According to optB86b-vdW, a two-dimensional (2D) nanosheet of V2TaNbAs4Br4 has a net spin moment of 0.18 μB per atom.

According to PBEsol, SnGeSTe(11-20) surface in R3m, #160 (4.1 Å film) has a CBM depth below vacuum of 3.85 eV.

At the r²SCAN+rVV10 level, a sheet of VNi3Te8 in C2/m (2 layers) shows a workfunction of 4.86 eV.

According to PBE, CsK3I2Br2 in I4/mmm, #139 has an electron band mass of 0.38 m0.

At the AM05 level, an antimony atom occupying a zirconium lattice site (site 2 of 2) in Zr3SiO8 in Cmmm, #65 (1 in 6) (remark: doubtful: it includes the strain energy of another functional's geometry) shows a ΔE_sub of 6.65 eV.

According to LDA, Ga3Al2As5 in Cm, #8 has a calculated VBM–CBM gap of 1.05 eV. Experimentally, Al0.40Ga0.60As (alloy, F-43m) has a band gap of 1.92 eV (film, 296 K, band-edge photoluminescence peak energy, composition by AES).

At the PBEsol level, SrCa2F6 in I4/mmm, #139 shows a cell volume per atom of 14.2 Å3/atom.

At the PET-MAD-S 1.6 (machine-learned potential) level, a two-dimensional (2D) nanosheet of Sn2Ge2S4TeSe3 shows a mixing energy relative to isostructural SnGeS2Se2 and SnGeS2Te2 sheets of 0.169 meV per atom.

According to PBEsol, a calcium atom occupying an yttrium lattice site in cubic double perovskite barium yttrium ruthenium oxide (1 in 4) (remark: doubtful) has a ΔE_sub of 2.87 eV.

At the LDA level, KFeCl3(001) surface in Pnma, #62 (21.3 Å film) shows a workfunction of 4.24 eV.

At the MACE-MPA-0 (machine-learned potential) level, Si3CGe2(100) surface in I-4m2, #119 (9.1 Å film) shows a surface energy γ of 0.83 J m⁻².

According to HSE06+D3(BJ), SiGeO4 in P1, #1 (remark: doubtful: it includes the strain energy of another functional's geometry) has a mixing enthalpy with respect to P1 SiO2 and P1 GeO2 of 5.568 meV per atom.

According to PET-MAD-S 1.6 (machine-learned potential), Zn5S4Se in Imm2, #44 has a cell volume per atom of 20.2 Å3/atom.

According to PBE, a neutral silicon-on-niobium antisite in TiNbSi4 in F222, #22 (36-atom cell, from the pure elements) has a ΔEf of 4.49 eV.

At the PET-OMAD-S (machine-learned potential) level, CoNiSi4(100) surface in C2/m, #12 (18.7 Å film) shows a surface energy γ of 1.49 J m⁻².

According to LDA, a tin atom occupying an arsenic lattice site in arsenopyrite iron sulfarsenide (25% Sn) (remark: doubtful) has a net μ_spin per cell of 0.386 μB and a max. atomic spin moment ms of 0.145 μB.